DFT results

| Formula | Symmetry | Theory | Energy of mixing from InGaSSe and InGaSTe in the P-6m2 structure [meV/atom] |
|---|---|---|---|
| In6Ga6S6Te5Se | P31m | PBE+D3(BJ) | -0.160 |